DFT results

Formula & Symmetry & Case & Functional & Remark & Result \\
\hline
monoclinic magnesium gold fluoride (MgAu2F8) & P2_1/c, monoclinic & - & r²SCAN & - & density ρ 6.17 g/cc; decomposition energy ΔE_d (compound minus competing phases) -34 meV atom⁻¹; crystal binding energy relative to isolated atoms 3.33 eV/atom \\
monoclinic potassium lithium titanium oxide (K2Li2TiO4) & P2_1/c, monoclinic & (1 0 0) facet & r²SCAN & - & surface energy per unit area 0.3 J m-2 \\
Hf3AlN & Cmcm & - & HSE & - & computed band gap 0.0 eV \\
ScZrC & F-43m & - & r²SCAN & - & shear elastic modulus 61 GPa; E 154 GPa \\
trigonal calcium tin telluride (Ca5SnTe6) & P-3m1, trigonal & H interstitial defect & the study of a defect (r²SCAN, against HSE06's band edges) & - & defect formation energy for a midgap Fermi level, minimized over the allowed atomic chemical potentials 1.76 eV \\
orthorhombic Al2RbCs2AsSe3 & P2_12_12_1, orthorhombic & - & r²SCAN+rVV10 & - & density ρ 3.96 g/cc; decomposition energy ΔE_d (compound minus competing phases) 42 meV atom⁻¹; crystal binding energy relative to isolated atoms 3.54 eV/atom \\
tetragonal potassium scandium telluride (KScTe2) & I4_1/amd, tetragonal & - & r²SCAN & - & net spin moment 0.0 μ_B/atom \\
orthorhombic La-Pd compound LaPd2 & Cmcm, orthorhombic & - & r²SCAN, for its lowest face & - & surface formation energy per unit area 0.94 J m-2; electron work function 3.43 eV \\
CsSnAsTe & Pmn21 & - & r²SCAN+rVV10, with faces that a learned potential relaxed and DFT didn't & - & E_form of a 5 nm particle from MLFF-relaxed slabs not re-relaxed in DFT -0.442 eV/atom \\
tetragonal Cd2Cs2AsBr3 & P-4m2, tetragonal & - & r²SCAN+rVV10 & - & volume per atom 35 Å3/atom \\
CsLu2CuTeSe3 & Cmcm & - & r²SCAN+rVV10 & - & bulk elastic modulus 52 GPa \\
rhombohedral thallium yttrium oxide (Tl3Y5O12) & R-3, rhombohedral & - & HSE & - & net spin moment 0.0 μ_B/atom \\
orthorhombic holmium mercury sulfide (Ho4HgS2) & Cmcm, orthorhombic & - & r²SCAN & 4f levels left out & computed band gap 0.0 eV \\
beta-cadmium(II) oxalate & - & - & r²SCAN+rVV10 & - & STH binding energy 0.70 eV; hole polaron level above the VBM 2.37 eV \\
orthorhombic Ti5B2C3 & Cmmm, orthorhombic & - & r²SCAN & - & density ρ 4.71 g/cc; decomposition energy ΔE_d (compound minus competing phases) 39 meV atom⁻¹; crystal binding energy relative to isolated atoms 6.82 eV/atom; DOS(E_F) 0.32 per eV per atom \\
Ni8PdPt3Ir4O32 & Pmmm & - & r²SCAN & - & net spin moment 0.0 μ_B/atom \\